Task: estimate the RPBE on r2SCAN geometries result for Zn substituted at the Pd position in non-crystalline Pd80Si20 (site average) (remark: not checked against measurements; a learned potential made the glass; some hops end in hardly any well; only 2 sites gave a value; sites were chosen for an easy hop of the host's atom).
Answer: migration barrier into a neighboring Pd vacancy 0.13 eV